Calculated properties

Task: estimate the r2SCAN with a full core hole result for an O atom (neighbours Ga at 1.88 Å (which has 4 O), In at 2.08 Å (4 O), In at 2.13 Å (4 O); 2.35 Å from the defect) at an O vacancy (charge 0; the missing O was bonded to 3 In and 1 Ga; nearest metals In at 1.6 Å, In at 2.0 Å, Ga at 2.4 Å, In at 2.4 Å and In at 3.7 Å) in In-Ga-O in the amorphous phase (In:Ga at. ratio 1:1) (broadening = 1 eV, energy calibrated to expt. ZnO peak) (remark: not checked against measurements; a learned potential made the glass).
Answer: peak cross-section of the O K-edge absorption (1st of 2 peaks) 0.95 Mb and peak cross-section of the O K-edge absorption (2nd of 2 peaks) 0.76 Mb

Q: What does HSE06//r2SCAN+rVV10 give for the reaction 1/2 Cl2(g) → Cl(surface) on germanium (111) surface, fully chlorine-terminated with one Cl per top Ge atom, after adsorbing 3.2 Cl per nm² (1.25 nm² surface cell) (remark: r2SCAN+rVV10 missed its lab check on metals; a rebuilt layer, which a real surface needn't reach)?
A: The mean reaction energy (from zero up to this coverage) is -0.54 eV and the mean reaction energy (from 1.6 per nm² up to this coverage) is -0.79 eV.

Task: estimate the harmonic transition-state theory on optB88-vdW//rev-vdW-DF2 result for the bond-breaking step HCOOH* → HCOO* + hydrogen adatom on molybdenum (110) with a preadsorbed N(CH3)2 density of 2.7 nm⁻² (surface cell area 1.12 nm²) (remark: the same calculation in rev-vdW-DF2 missed its lab check on clean surfaces' barriers).
Answer: log10 of the forward rate constant in s⁻¹ (200 °C) 10.1, log10 of the forward rate constant in s⁻¹ (300 °C) 10.7, log10 of the forward rate constant in s⁻¹ (400 °C) 11.0 and log10 of the backward rate constant in s⁻¹ (300 °C, per site at unit coverages) -2.6

Q: What does DD-r2SCAN give for B on Ga's site next to a vacancy of Ga in wurtzite GaN (P63mc) (in its lowest form at each charge) (remark: the spin is unsure; not checked against measurements)?
A: The transition level above valence band (0/-1) is 1.69 eV, the pressure coefficient of the transition level's height above the valence band (0/-1) is -2 meV/GPa and the pressure coefficient of the transition level's depth below the conduction band (0/-1) is 40 meV/GPa.

Q: What does rev-vdW-DF2 give for the reaction IrCl(CO)3* → IrCl(CO)2* + CO* on Si-terminated IrSi(011) (axes b < a < c) precovered with 3.8 N(CH3)2 per nm² (surface cell area 1.57 nm²) (remark: the saddle has no imaginary mode on a rigid slab)?
A: The Ir-C distance in the transition state (breaking bond) is 2.47 Å, the net Bader charge on the adsorbate in the transition state is -1.53 e and the zero-point correction to the forward barrier is 0.00 eV.

Task: estimate the DFT (r2SCAN) result for an O atom (bonded to 3 Ga; 3.33 Å from the defect) at interstitial H (charge +1; as a hydroxyl; nearest metals Ga at 2.3 Å, Zn at 2.4 Å, Zn at 2.8 Å, Ga at 3.0 Å and Ga at 3.3 Å) in Ga-Zn-O in the amorphous phase (Ga:Zn at. ratio 5:1) (remark: not checked against measurements; a learned potential made the glass; without the cell's charged background, about 0.2 eV higher per unit of positive charge; with the core hole its sign may differ).
Answer: initial-state O 1s binding-energy shift (relative to its element's mean in the defect-free film) 0.30 eV and initial-state O 1s binding-energy shift (relative to the same atom without the defect) 0.08 eV

Q: What does a mean-field microkinetic model on r2SCAN+rVV10//rev-vdW-DF2 (worse than guessing on published processes) give for the thermal ALD cycle MoCl4 → purge → SiH3N(CH3)2 → purge for Mo5Si3 on the Si-terminated (110) surface of Mo5Si3 (doses: 10 Pa for 2 s then 100 Pa for 10 s, with 5 s purges) (remark: this model missed its lab check; some by-products' volatility is assumed; saturation is unsure, as dense layers rebuild the surface; no growth of Mo5Si3, with solid C favoured; that may be false, as this functional puts deposition too far uphill)?
A: The net Mo growth per cycle (100 °C) is 0.00 atoms/nm², the net Si growth per cycle (100 °C) is 0.00 atoms/nm², the net Mo growth per cycle (200 °C) is 0.00 atoms/nm², the net Si growth per cycle (200 °C) is 0.00 atoms/nm², the net Mo growth per cycle (300 °C) is 0.0063 atoms/nm² and the net Si growth per cycle (300 °C) is 0.013 atoms/nm².

Q: What does HSE06 on r2SCAN geometries give for a Ga atom (bonded to 4 O; 3.55 Å from the defect) at an O vacancy holding two H (charge +2; as one H on metal and a hydroxyl; the missing O was bonded to 1 In and 2 Ga; nearest metals Ga at 1.8 Å, Ga at 1.9 Å, In at 2.3 Å, Ga at 3.1 Å and Ga at 3.3 Å) in In-Ga-O in the amorphous phase (In:Ga at. ratio 1:5) (remark: such values missed their lab check; a learned potential made the glass)?
A: The quadrupole coupling C_Q of ⁷¹Ga is -26.9 MHz.

Q: What does r2SCAN+rVV10 give for an N atom (bonded to O of the surface) of reacted NF3 (split into NO (with O from the slab, with no bond to the surface) and 3 × F (on Hf)) on monoclinic HfO2 with a fluorinated (001) face carrying bridging fluorine at an areal density of 7.6 nm⁻² (adsorbed at a surface density of 0.95 × 10¹⁴ per cm²) (remark: one of several forms of this termination; the surface is metastable, as it has a lower form; other products may be lower)?
A: The bond length N-O (to the surface) is 1.10 Å and the height above the adsorbate-free surface's top heavy atom is 1.5 Å.

Q: What does B3LYP-D4/C-PCM with no outer waters give for [Au(C2H3N3)2(H2O)2]3+ (solvent: water) (square planar, singlet, ligand bound by 2 ring N, protonated at ring N ×2; ligand, in any protonation state: 1,2,4-triazole)?
A: The highest harmonic wavenumber is 3704 cm-1.

Q: What does r2SCAN ΔSCF on HSE06 geometries give for a Si atom (bonded to 4 O at 1.61 to 1.64 Å; 6.1 Å from the defect's centre; 1.1 Å into the amorphous SiO2 from the interface) at an O vacancy with added H (charge +3; 0.6 Å into the amorphous InGaZnO4 from the interface) in a stack of amorphous SiO2 on amorphous InGaZnO4 (model 2) (remark: atoms' shifts narrowly missed their lab check; one small model of the interface; includes a wider rearrangement of the stack; atoms move off their sites; the passivant doesn't stay bonded at the defect; the frozen core made Si's shifts 12% too large in test molecules)?
A: The core-level Si 2p binding-energy shift (relative to the mean line inside the amorphous SiO2 without the defect) is 0.66 eV.

Task: estimate the DFT (r2SCAN) result for a Ga atom (bonded to 4 O; 3.55 Å from the defect) at an O vacancy (charge 0; the missing O was bonded to 1 In, 1 Ga and 1 Zn; nearest metals Ga at 1.7 Å, Zn at 1.7 Å, In at 2.9 Å, Ga at 3.1 Å and Ga at 3.2 Å) in amorphous oxide with a metal composition of In:Ga:Zn = 1:2:1 (remark: such values missed their lab check; a learned potential made the glass; includes a lasting rearrangement of the glass).
Answer: quadrupole coupling C_Q of ⁷¹Ga 9.9 MHz and field-gradient asymmetry η 0.63

Task: estimate the DFT (r2SCAN) result for an O atom (bonded to 4 In; 2.64 Å from the defect) at an O vacancy (charge 0; the missing O was bonded to 3 In and 1 Zn; nearest metals In at 2.0 Å, In at 2.1 Å, Zn at 2.5 Å, In at 2.7 Å and Zn at 2.9 Å) in amorphous oxide with a metal composition of In:Ga:Zn = 3:1:1 (remark: not checked against measurements; a learned potential made the glass; it may ionize in a larger cell; with the core hole its sign may differ).
Answer: initial-state O 1s binding-energy shift (relative to its element's mean in the defect-free film) 0.49 eV and initial-state O 1s binding-energy shift (relative to the same atom without the defect) 0.19 eV

Task: estimate the PBE0-D3(BJ)/SMD//B3LYP-D4 result for the aqueous reaction Zn(OH)(H2O)2-OIn(OH)2(H2O) + HCl (Zn-O scission, cluster model of In, Ga, Zn or Sn oxide, e.g. IGZO, ITO) (explicit solvation by 3 extra waters, 1 molar etchant in preassociated form, bond from metal to entering group formed first) (remark: this method missed its lab check; the metal has fewer neighbors than in many solids, so may react far more easily than its film; the metal may hold too few waters; ωB97M-V's barriers on metals are below measured ones; forms with a further bridge, which can be much lower, were left out).
Answer: Gibbs energy barrier at 25 °C (largest rise from the reactants or any minimum reached first) 46.1 kJ/mol and log10 of the Eyring rate per bond in s⁻¹ (25 °C, 1 mol/L of preassociated etchant) 4.7

Task: estimate the rev-vdW-DF2 result for the reaction cyclo[CH2CHCHCHCHCH]* → C6H6* + H* on Si/Ti-terminated C54-TiSi2(131) (axes a < b < c) (remark: this method missed its lab check).
Answer: activation barrier from the adsorbed reactant 0.70 eV

Task: estimate the DFT (r2SCAN) result for a Co substitutional on Ga in beta-Ga2O3 (C2/m, no. 12) (at the Ga site with 6 O neighbors (average distance 2.00 Å), spin moment 2 μB in the 0 charge state and 3 μB in the -1 charge state, with the 0 charge state in a metastable structure) (remark: a lower electronic state was found; the host also self-traps holes; such energies were too low in their lab check).
Answer: vertical emission energy if radiative (hole capture at charge -1) 0.85 eV and vertical photoionization energy (hole release from charge 0) 2.85 eV

Q: What does r2SCAN+rVV10 give for a 2-atom rhenium nucleus on the clean InP(110) surface (lowest-energy structure found, surface reactions included) (remark: may include a change of the surface itself; an atom lies within the surface; it reacts with the surface, and a lower structure may well be missing)?
A: The shortest Re-Re distance within the cluster is 2.79 Å, the shortest distance to a surface P atom is 2.18 Å, the net Bader charge on the cluster is 0.39 e, the net Hirshfeld spin moment on the cluster is 0.0 μB and the adhesion energy against the free cluster frozen in this shape (positive if bound) is 9.95 eV.

Task: estimate the rev-vdW-DF2 result for the band of the rock of CH3 bonded to N (mixed with the antisymmetric N-C stretch of CH3 bonded to N; torsion of OH bonded to Si; the 2nd highest in wavenumber of 3 such; 8 modes per cell) at the reacting site after the step Zr-O-H* + Hf(NMe2)4 → Zr-O-Hf(NMe2)3* + HNMe2 (earlier: ZrCl4 binds at O-H and loses Cl as HCl, then H2O replaces the grafted group's Cl with OH, releasing HCl (three times)) on hydroxylated α-cristobalite SiO2(101) (single silanols, 4.9 OH/nm²) (cell area 1.6 nm²) (remark: such values missed their lab check in r2SCAN+rVV10; the product may have lower forms).
Answer: harmonic wavenumber (intensity-weighted mean) 1101 cm-1

Task: estimate the r2SCAN+rVV10 result for the reaction SiH3Cl(g) → SiH2Cl* + H* (dissociative adsorption) at facing atoms of two dimer rows (bare Si and bare Si) on clean Si(001)-(2×1) surface (2.36 nm² supercell) (remark: this method missed its lab check on barriers).
Answer: activation barrier (from the adsorbed state) 0.10 eV and overall barrier (largest rise from any state to a later one) 0.10 eV

Q: What does optB88-vdW//rev-vdW-DF2 give for AlI3* on Al-terminated Ni2Al3(10-11) (remark: the same calculation in rev-vdW-DF2 missed its lab check on binding energies; some starts fell apart, so it may be short-lived)?
A: The harmonic free energy of adsorption at 10 Pa (200 °C) is -1.67 eV, the harmonic free energy of adsorption at 10 Pa (300 °C) is -1.40 eV and the harmonic free energy of adsorption at 10 Pa (400 °C) is -1.14 eV.

Q: What does hybrid DFT (HSE06) give for a-In2O3 with interstitial H (N = 180 atoms, sample 7, EF − E_CBM = 0, with respect to ½H2) (remark: a learned potential made the glass; the activation energy is too high, to judge by measurements)?
A: The lowest formation energy plus long-range migration barrier (charge +1) is -0.30 eV.

Task: estimate the DFT-PBEsol result for cubic RuSi (Pm-3m, no. 221) (sheared along [11-1] on (112), cell otherwise free to relax) (remark: not checked against measurements; in r2SCAN an instability sets in before the peak).
Answer: engineering shear strain at the peak stress 24.5 %

Q: What does PBEsol on rescaled r2SCAN geometries give for a free-standing 1.02 nm diameter [100] nanowire of TiSi (Pnma) (36 atoms per repeat, as Ti18Si18) (remark: not checked against measurements)?
A: The excess energy over the bulk crystal (0 K) is 0.849 eV/atom and the excess energy per nominal surface area (0 K) is 2.38 J/m².

Task: estimate the rev-vdW-DF2 result for the band of the symmetric Mo-O stretch of O bonded to Mo and two Zr (mixed with the skeletal bend at Zr bonded to seven O; skeletal bend at Zr bonded to six O; one mode per cell) at the reacting site after the step O-H* + MoO2Cl2 → O-MoO2Cl* + HCl on hydroxylated (001)-oriented monoclinic ZrO2 surface with 7.5 × 10¹⁴ bridging OH/cm² (cell area 1.1 nm²) (remark: the product may have lower forms).
Answer: mean length of the stretching bonds 2.002 Å